Computed values

With r2SCAN, we obtain for Tm2MoO6 (C2/c) an elastic constant (C11) of 227 GPa, an elastic constant (C12) of 80.2 GPa, an elastic constant (C13) of 103 GPa, an elastic constant (C22) of 232 GPa, an elastic constant (C23) of 84.1 GPa and an elastic constant (C33) of 273 GPa.

Calculations on CrNi14Al (P4/mmm) with r2SCAN yield a nearest neighbours (Ni–Ni) of 2.46 Å, a nearest neighbours (Cr–Ni) of 2.48 Å and a nearest neighbours (Ni–Al) of 2.48 Å.

With r2SCAN+rVV10, we obtain for ZrF4 (Ccce) an electron mass (along a) of 2.9 m_e and an electron mass (along c) of 2.9 m_e.

With r2SCAN+U shifted to the HSE06 gap, we obtain for SrAcCrO4 (I4mm) a refractive index at 589 nm (across c) of 2.09 and a refractive index at 589 nm (along c) of 2.12.

With r2SCAN, we obtain for LaWMoSi2C (Pmmm) a states at the Fermi level of 0.40 per eV per atom.

With r2SCAN, we obtain for Zr2SiP3 (P-4m2) a field gradient Vzz (Zr) of -3.00 ×10²¹ V/m², a field gradient's asymmetry (Zr) of 0.70, a quadrupole coupling size (Zr) of 12.8 MHz, a highest NQR line (Zr) of 3.54 MHz, a field gradient Vzz (Si) of -8.25 ×10²¹ V/m² and a field gradient's asymmetry (Si) of 0.00.

With r2SCAN, we obtain for Ni2RhIr2 (P-3m1) an interband ε2 (0.5 eV) of 153, an interband ε2 (0.75 eV) of 124, an interband ε2 (1 eV) of 82, an interband ε2 (1.25 eV) of 57, an interband ε2 (1.5 eV) of 43 and an interband ε2 (2 eV) of 29.

With r2SCAN, we obtain for Ba4IrAg (C2/c) a states at Fermi level with spin-orbit coupling of 0.41 per eV per atom.